Ir(CH2CHCH2)(CO)3* → Ir(CH2CCH2)(CO)3* + H* on Ir(211) already carrying 7.7 × 10¹⁴ NH/cm², 1.82 nm² cell by harmonic transition-state theory on rev-vdW-DF2 (remark: this method missed its lab check on clean surfaces' barriers; the barrier may be far too high, as the path may not begin at the reactant's lowest pose; may be too fast, as any rise to the separated fragments isn't counted) → log10 of the reactive uptake coefficient at 300 °C, excluding site blocking by the layer 0.0
elementary step SiH2Cl2* → SiHCl2* + H* on the Si termination of tetragonal WSi2(112) at 14.5 nm⁻² F precoverage, 1.24 nm² cell by harmonic transition-state theory on optB88-vdW//rev-vdW-DF2 (remark: the same calculation in rev-vdW-DF2 missed its lab check on clean surfaces' barriers; the layer has a lower arrangement that the search missed; the surface itself rearranges; counts from the reactant's rearranged layer; may include a further rebuilding of the surface) → log10 of the reactive uptake coefficient at 300 °C, excluding site blocking by the layer -12.7
surface reaction HCHO(ad) → CH2(ad) + O(ad) on ethylbenzene-modified Ru(0001) (1.3 molecules nm⁻²), 1.59 nm² cell, PhEt: ethylbenzene by harmonic transition-state theory on optB88-vdW//rev-vdW-DF2 (remark: the same calculation in rev-vdW-DF2 missed its lab check on clean surfaces' barriers; any barrier to entering the layer is left out) → log10 of the reactive uptake coefficient at 300 °C, excluding site blocking by the layer -0.1
HCl* → Cl* + H* on mixed Al/Rh-terminated RhAl(110), Cl-precovered at 6.9 per nm², 1.01 nm² cell by harmonic transition-state theory on rev-vdW-DF2 (remark: this method missed its lab check on clean surfaces' barriers; any barrier to entering the layer is left out) → log10 of the reactive uptake coefficient at 300 °C, excluding site blocking by the layer -1.6
reaction Rh(cod)(Cp)* → Rh(Cp)* + cod* on Rh(211) precovered with 7.3 CO per nm², 1.78 nm² cell, cod: 1,5-cyclooctadiene by harmonic transition-state theory on optB88-vdW//rev-vdW-DF2 (remark: the same calculation in rev-vdW-DF2 missed its lab check on clean surfaces' barriers; the barrier may be far too high, as the path may not begin at the reactant's lowest pose; DFT didn't follow the whole path; may be too fast, as any rise to the separated fragments isn't counted) → log10 of the reactive uptake coefficient at 300 °C, excluding site blocking by the layer 0.0
CH3CH2OH* → CH3CHOH* + H* on Mo(110) already carrying 1.7 × 10¹⁴ C6H6/cm², 1.75 nm² cell by harmonic transition-state theory on RPBE//rev-vdW-DF2 (remark: any barrier to entering the layer is left out) → log10 of the reactive uptake coefficient at 300 °C, excluding site blocking by the layer -13.0
SiH2I2* → SiHI2* + H* over Si-terminated CoSi2(111) in the presence of 3.4 acetylacetonate (acac) per nm², 1.49 nm² cell, acac: acetylacetonate by harmonic transition-state theory on RPBE//rev-vdW-DF2 (remark: the layer has a lower arrangement that the search missed; the surface itself rearranges; counts from the reactant's rearranged layer; the top may be too high, as its layer is in a higher form than the reactant's) → log10 of the reactive uptake coefficient at 300 °C, excluding site blocking by the layer -24.9
reaction Sc(acac)3* → Sc(CH3C(O)CHC(CH2)O)(acac)2* + H* on Al/Sc-terminated Al3Sc(111) precovered with 4.9 CH3 per nm², 2.03 nm² cell, acac: acetylacetonate by harmonic transition-state theory on r2SCAN+rVV10//rev-vdW-DF2 (remark: the same calculation in rev-vdW-DF2 missed its lab check on clean surfaces' barriers; any barrier to entering the layer is left out; may be too fast, as any rise to the separated fragments isn't counted) → log10 of the reactive uptake coefficient at 300 °C, excluding site blocking by the layer -4.8
reaction NiCp2* → Ni(Cp)* + (Cp)* on Ni/Si-terminated NiSi(111) precovered with 1.3 (Cp) per nm², 1.54 nm² cell by harmonic transition-state theory on r2SCAN+rVV10//rev-vdW-DF2 (remark: the same calculation in rev-vdW-DF2 missed its lab check on clean surfaces' barriers; any barrier to entering the layer is left out; the saddle is mainly another motion than the bond's breaking; may be too fast, as any rise to the separated fragments isn't counted) → log10 of the reactive uptake coefficient at 300 °C, excluding site blocking by the layer -2.2
SiH2Cl2* dissociation into SiHCl2* and H* on Si-terminated TaSi2(10-12) with 7.9 preadsorbed Br atoms per nm², 1.53 nm² cell by harmonic transition-state theory on optB88-vdW//rev-vdW-DF2 (remark: the same calculation in rev-vdW-DF2 missed its lab check on clean surfaces' barriers; the layer has a lower arrangement that the search missed; the surface itself rearranges; the layer rearranges into a higher form than its reference, and a lower one may exist; may include a further rebuilding of the surface; the barrier may be far too high, as the top wasn't joined to the reactant; no saddle, as the path falls straight to the products) → log10 of the reactive uptake coefficient at 300 °C, excluding site blocking by the layer -17.1
the reaction Ru(acac)2(CO)2* → Ru(acac)(CO)2* + acac* on Al-terminated RuAl(100) precovered with 22.3 Ru per nm², 1.61 nm² cell, acac: acetylacetonate by harmonic transition-state theory on r2SCAN+rVV10//rev-vdW-DF2 (remark: the same calculation in rev-vdW-DF2 missed its lab check on clean surfaces' barriers; the program warned about an electronic state; the search may have missed a lower arrangement of the layer; DFT didn't follow the whole path; may be too fast, as any rise to the separated fragments isn't counted) → base-10 logarithm of the reactive sticking coefficient at 300 °C 0.0
reaction Cu(hfac)(vtms)* → Cu(vtms)* + hfac* on Al-terminated θ-CuAl2(001) precovered with 5.5 C2H5 per nm², 1.83 nm² cell, hfac: hexafluoroacetylacetonate, vtms: vinyltrimethylsilane, SiC5H12 by harmonic transition-state theory on optB88-vdW//rev-vdW-DF2 (remark: the same calculation in rev-vdW-DF2 missed its lab check on clean surfaces' barriers; the surface itself rearranges; the layer rearranges into a higher form than its reference, and a lower one may exist; any barrier to entering the layer is left out; no saddle was found on the path; may be too fast, as any rise to the separated fragments isn't counted) → log10 of the reactive uptake coefficient at 300 °C, excluding site blocking by the layer -6.9
the reaction Al(CH3)2Cl* → Al(CH3)2* + Cl* on Al-terminated Al3Ta(110) precovered with 7.2 Br per nm², 1.4 nm² cell by harmonic transition-state theory on rev-vdW-DF2 (remark: this method missed its lab check on clean surfaces' barriers; the layer has a lower arrangement that the search missed; the surface itself rearranges; counts from the reactant's rearranged layer; may include a further rebuilding of the surface; any barrier to entering the layer is left out; may be too fast, as any rise to the separated fragments isn't counted) → log10 of the reactive uptake coefficient at 300 °C, excluding site blocking by the layer -5.7
SiH3Cl* dissociation into SiH2Cl* and H* on Si-terminated Mo3Si(110) with 17.0 preadsorbed O atoms per nm², 1.35 nm² cell by harmonic transition-state theory on RPBE//rev-vdW-DF2 (remark: the layer has a lower arrangement that the search missed; the surface itself rearranges; counts from the reactant's rearranged layer; the top may be too high, as its layer is in a higher form than the reactant's; the search may have missed a lower arrangement of the layer; may include a further rebuilding of the surface; only an estimate, as no saddle converged) → log10 of the reactive uptake coefficient at 300 °C, excluding site blocking by the layer -47.3
the reaction Al(N(CH3)2)3* → Al(N(CH3)2)2* + N(CH3)2* on Al/Ni-terminated NiAl(110) precovered with 2.4 acac per nm², 1.64 nm² cell, acac: acetylacetonate by harmonic transition-state theory on RPBE//rev-vdW-DF2 (remark: may be too fast, as any rise to the separated fragments isn't counted) → log10 of the reactive uptake coefficient at 300 °C, excluding site blocking by the layer -49.0
the reaction MoO2Br2* → MoOBr2* + O* on Si-terminated tetragonal MoSi2(112) precovered with 19.4 Mo per nm², 1.24 nm² cell by harmonic transition-state theory on optB88-vdW//rev-vdW-DF2 (remark: the same calculation in rev-vdW-DF2 missed its lab check on clean surfaces' barriers; the barrier may be far too high, as the path may not begin at the reactant's lowest pose; may be too fast, as any rise to the separated fragments isn't counted) → base-10 logarithm of the reactive sticking coefficient at 300 °C 0.0